crystal	symmetry	functional	modulus of rigidity [GPa]	Young's modulus [GPa]
Pt7In	Fm-3m	r²SCAN	56	156
Mn3Al2O8	C2/m	r2SCAN+U	85	220
Ti3Re	Immm	r²SCAN	78	199
Zr2Au	C2/m	r²SCAN	39	106
NaInSn2	P212121	r2SCAN+rVV10	21	52
Cs4RuO5	C2	r²SCAN	11	29
ScInTe3	R3c	r2SCAN+rVV10	19	52
AuAsO4	C2/c	r2SCAN+U	16	40